DFT results

compound  space group  method  longest distance from Cd to its first shell of neighbours [Å]
orthorhombic ordered Cd₀.₂Hg₀.₈Se₀.₆Te₀.₄  Imm2  r2SCAN  2.817